Simulation summary

In2Sb2S3Te3 (space group R3m), Br substituting for S (site 3 of 3), 1 in 12; optB88-vdW (remark: doubtful: it includes the strain energy of another functional's geometry); substitution energy -0.19 eV
Pb4SnSSe4 (space group C2/m), (110) surface, 8.1 Å film; HSE06 hybrid DFT; average distance from each atom to its closest neighbor 2.763 angstrom; film thickness measured between the outermost atomic centers 7.176 angstrom; minimum nearest-neighbour distance 2.677 angstrom